Calculated properties

## K2HgO2 (I4/mmm), (100) surface, 7.8 Å film
HSE06@PBE results
ionization potential: 4.10 eV

## AlN (aluminum nitride) (Fm-3m), (001) slab, 10.1 Å film
HSE06@PBE results
ionization potential: 5.61 eV
measured: AlN (P63mc): ionisation energy 9.5 eV (air-exposed epitaxial film, unchanged after sputter and anneal, synchrotron ARUPS)

## CsCl-type CsI (Pm-3m), (110) surface, 6.6 Å film
DFT (PBE) results
ionization potential: 5.02 eV
measured: CsI (Pm-3m): ionisation energy 6.45 eV (photoelectric threshold)

## ordered SnS1.5Se0.5 (Cm), atomically thin sheet, 1 layer
MS2 results
remark: doubtful
ionization potential: 6.46 eV

## TiPbCl3I3 (P3), atomically thin sheet, 2 layers
DFT (PBE) results
remark: doubtful
ionization potential: 6.30 eV

## GaAl4As5 (Imm2), (100) surface, 6.0 Å film
DFT (PBEsol) results
ionization potential: 5.31 eV

## scandium indium gallium nitride (ScInGaN3) (P3m1), (11-20) slab, 9.5 Å film
RPBE results
ionization potential: 4.14 eV

## SrCdGeTe4, (100) film, about 13 Å thick (on the ordered crystal's own axes), with S for the outermost Te
HSE06@PBE results
ionization potential: 5.72 eV